DFT results

TcGe (#198) was studied in r2SCAN, where its density equals 9.76 g/cm^3, its energy above the convex hull of competing phases equals 14 meV/atom, its energy of cohesion equals 5.23 eV atom⁻¹ and its DOS at E$_{F}$ equals 0.76 per eV per atom. CaCu$_{2}$As$_{2}$ (#12) was studied in r2SCAN, where its density equals 5.94 g/cm^3, its energy above the convex hull of competing phases equals 13 meV/atom, its energy of cohesion equals 3.70 eV atom⁻¹ and its DOS at E$_{F}$ equals 0.18 per eV per atom.